According to r²SCAN, Ti4MoPd in P4/mmm has a Pd quadrupolar coupling magnitude of 138 MHz and a highest-frequency Pd NQR line of 41.4 MHz.